First-principles data

hybrid DFT (HSE06) gives a defect pair of Lu incorporated on the Hf sublattice and Lu incorporated on the Hf sublattice (Lu_Hf–Lu_Hf) in monoclinic HfO2 (space group P2_1/c, monoclinic) (charge -1, spin 1/2, about C1 symmetry, nucleus: Lu with 7 O at 2.16 to 2.29 Å, part of the defect, 2.23 Å from the atom with the most spin) (remark: this charge is never the stable one; the isotropic part lacks core polarization) an isotropic hyperfine constant a_iso of lutetium-175 of -34.2 MHz and an anisotropic ¹⁷⁵Lu hyperfine constant b (A∥ = a + 2b) of -1.11 MHz.